Calculated properties

Formula	Symmetry	Case	Method	Result
LiSb3O4Cl2	Amm2	under biaxial strain of +3% in the (100) plane	r²SCAN+rVV10	energy relative to the unstrained cell 12.86 meV/atom; mean in-plane stress, positive in tension 3.928 GPa
α-Zn2V2O7	-	-0.5% [001] uniaxial strain	DFT-r2SCAN	energy relative to the unstrained cell 0.120 meV/atom; uniaxial stress, positive in tension -0.582 GPa
AlB2-type ZrB2	P6/mmm	-1.6% [1-100] uniaxial strain	SevenNet-l3i5 (machine-learned potential)	energy relative to the unstrained cell 3.227 meV/atom; uniaxial stress, positive in tension -6.268 GPa
ordered In0.5Al0.5N	Pmc21	-2.4% (010) biaxial strain, out-of-plane dimension fixed	DFT-PBEsol	energy relative to the unstrained cell 18.84 meV/atom; mean in-plane stress, positive in tension -10.23 GPa